Simulation summary

super-tetragonal FeBiO<sub>3</sub>, +2.4% strain along the [110] axis, no transverse cell relaxation; r2SCAN+rVV10; magnetic moment: 0.00 μB per atom; vs measured: FeBiO3 (perovskite): saturation moment per atom 0.01 μB (in a saturating field, 5 K, weak ferromagnetism of canted antiferromagnet, epitaxial film, SQUID magnetometry)
Rb3K2LiP2 (R-3m); PET-OMat-S+D3(BJ) (machine-learned potential) (remark: without LO-TO splitting); highest zone-center phonon: 526 cm⁻¹
IrCaNaH<sub>6</sub> (P4/nmm, no. 129), +0.8% biaxial strain parallel to (001); HSE06; lattice constant a: 5.185 Å; lattice constant c: 7.212 Å; density: 4.476 g/cm³; mean distance to the nearest neighbour: 1.868 Å; shortest distance from Ca to its first shell of neighbours: 2.527 Å; longest distance from Ca to its first shell of neighbours: 2.593 Å
CaSrAs<sub>4</sub> (C2/m, no. 12); PET-MAD-S 1.6 (machine-learned potential); formation energy: -0.75 eV per atom
In2Al3P4Sb (Cm); PBEsol (remark: doubtful); hole mass (harmonic mean over directions): 0.241 m_e
Ga<sub>5</sub>Te<sub>6</sub> (C2/m, no. 12); PBEsol; bulk modulus: 50 GPa
HgHf<sub>2</sub>C (Cmcm, no. 63); PBEsol; volume: 16.5 Å³ per atom
CdSbO<sub>2</sub>F (P2<sub>1</sub>/m, no. 11), uniaxial strain ε = +1% along [010]; r2SCAN+D3(BJ); volume: 15.3 Å³ per atom